Calculated properties

MnFeGe [P63/mmc], at 6 GPa by r2SCAN => total magnetic moment per atom 1.86 Bohr magnetons per atom
CoIr₂Nb [P4/mmm] by LDA => N(E) within ~0.2 eV of EF 0.553 states/eV per atom, mean carrier speed at the Fermi energy 4.671 10⁵ m/s
GeH₃Cl (germyl chloride) [Cmc2₁], at a pressure of 4 GPa by HSE06+D3 => distance from Ge to its farthest first-shell neighbor 1.505 Å, ΔV/V -24.07 %
Pd₈Tl [I4/mmm] by optB88-vdW => theoretical band gap Eg 0.00 eV
BaBiCdNa [F4̄3m] by r2SCAN => CBM effective mass 0.17 m0
Cr₂Ti₃ [R3̄m] by PBEsol => ΔHf 0.00 eV per atom
NPtV₃ [Pm3̄m] by MACE-MPA-0 (machine-learned potential) => cell volume per atom 12.1 A^3/atom
Ba₂IrO₆Pt [P3̄m1] by r2SCAN => ΔHf -1.72 eV per atom
EuGe₃Ni [I4mm] by PBEsol => highest spin magnetic moment among all atomic sites 6.478 μ_B
CePtSi [P6₃/mmc], in the CeNiSi lattice by r2SCAN => mean nearest-neighbour distance 2.587 Å, average of the 3 shortest interatomic distances from the Pt site 2.357 Å
Bi₂O₆U [P3̄m1] by PBEsol => ΔHf -2.08 eV per atom
HfPt₂S₂Se₄ [Cm] by TASK => CBM effective mass 0.54 m0
CoCs₂FSSe [Cm] by BEEF-vdW (remark: doubtful) => CBM effective mass 0.98 m0
Na₂Se₅ [C2/m], shear strain of +2.25% between the [001] and [010] directions by HSE03 => theoretical band gap Eg 0.95 eV
Ga₅InP₂Sb₄ [P3m1], at a pressure of 4 GPa by SG4 => cell volume per atom 24.8 A^3/atom
B₃Co₂ [P6₃/mmc] by r²SCAN+rVV10 => cell volume per atom 7.9 A^3/atom
Lu2GeO2 [I4/mmm] by r2SCAN => cell volume per atom 17.8 A^3/atom
Ni₂Ti₃Zn [P4/mmm], shear strain of +0.75% between the [001] and [110] directions by r2SCAN => mean nearest-neighbour distance 2.597 Å, minimum first-shell distance around Ni 2.573 Å, distance from Ni to its farthest first-shell neighbor 3.114 Å
PY₂ [P4/nmm] by PET-MAD-S 1.6 (machine-learned potential) => frequency of the lowest Γ-point optical mode (negative values denote imaginary frequencies) 113.5 cm⁻¹
W2Ti3C5 [R-3m] by r²SCAN-L (remark: doubtful: it includes the strain energy of another functional's geometry) => ΔHf -0.57 eV per atom
Br₅Li₂Ni [Cm], -1.6% (010) biaxial strain by HSE12 => highest spin magnetic moment among all atomic sites 1.144 μ_B
Nb2Mo3Se10 [Cm], -3.6% biaxial strain in the (001) plane by optB88-vdW => N(E) within ~0.4 eV of EF 0.310 states/eV per atom
cubic LAO [Pm3̄m] by PET-OMat-S (machine-learned potential) (remark: without LO-TO splitting) => maximum zone-center phonon frequency (no LO-TO splitting) 645 cm⁻¹
C₈H₈O₂Te₂ [P1̄], at a pressure of 1.5 GPa by r²SCAN+D3(BJ) => cell volume per atom 10.4 A^3/atom